formula; space group; case; theory; remark; surface energy per unit area [J m-2]
Ba3Hf5O13 (001); #119; -; r²SCAN; -; 1.21
SnSb2I2 (10-15); #164; -; r²SCAN+rVV10; -; 0.32
TaWMoAl (210); #47; -; r²SCAN; -; 2.81
potassium heptafluoroniobate (K2NbF7); #14; (111) slab; r²SCAN; -; 0.26
PbLu6Bi9Te24 (0001); #160; -; r²SCAN+rVV10; -; 0.16
BeCdSn2P4; I-4; (101) surface; r²SCAN; may be polar; 0.90
Ti3Os2SnO (110); #227; -; r²SCAN; -; 1.74
RbScO2 (210); #33; -; r²SCAN; may be polar; 1.00
Ba2CaH6 (111); #225; -; r²SCAN; -; 0.13
Th2NiN (001); #63; non-spin-polarized; LDA; -; 1.33
zinc metaborate (ZnB2O4); #148; (10-10) slab; r²SCAN; -; 0.76
Ga4AsP3 (331); #215; -; r²SCAN; may be polar; 1.08